First-principles data

Within MACE-MPA-0 (machine-learned potential), η-Ti₃N₂ is found to have an arithmetic mean of the Voigt and Reuss shear moduli of 74.97 GPa, an E_VRH of 199.9 GPa, an elastic constant C11 of 406.0 GPa, an elastic constant C12 of 90.95 GPa, an elastic constant C13 of 101.8 GPa and an elastic constant C33 of 397.8 GPa. ordered LuAl₀.₅Ga₀.₅WO₆ in P-3, No. 147 was studied in GGA-PBEsol, where its bulk modulus K equals 95 GPa. NaIrTe₂ in P-3m1, No. 164 was studied in SevenNet-0 (machine-learned potential), where its volume per atom equals 26 A^3/atom. Within vdW-DF2, MgCuAl in Imma, No. 74 is found to have a bulk modulus K of 70 GPa. Within HISS, Cs₂ZnGeCl₆ in Fm-3m, No. 225 (remark: without LO-TO splitting) is found to have a highest Γ-point phonon frequency of 276 cm⁻¹. FePtNi4 in P2/m was studied in GGA-PBEsol, where its net magnetization equals 1.0 μB per atom. ordered Ta₀.₅Nb₀.₅C in P-6, No. 174 was studied in SOGGA, where its density of states N(E) averaged over approximately EF ± 0.4 eV equals 0.508 states/eV per atom. ordered Mg₀.₅Zn₀.₅O in P3m1, No. 156 was studied in r²SCAN, where its mass density equals 4.273 g/cm³, its average nearest-neighbour interatomic distance equals 1.972 angstrom, its cell parameter a equals 3.262 angstrom, its cell parameter along the c axis equals 5.130 angstrom and its shortest distance between zinc and a neighbouring atom equals 1.982 angstrom.